{"formula": "Mo(C2H5)F4* → MoF4* + C2H5* on Mo(110)", "xc": "rev-vdW-DF2", "remark": "this method puts whole depositions too far uphill", "reaction energy (each species adsorbed separately) [eV]": -0.76}